Simulation summary

At the PBEsol level, randomly distributed Ag_Rh substitutional defects in Rh (Fm-3m, no. 225) (5.8 per 100 lattice sites) shows a minimum Ag–Ag nearest-neighbor distance of 2.67 Å, a shortest Ag–Rh distance of 2.67 Å and a minimum Rh–Rh nearest-neighbor distance of 2.59 Å.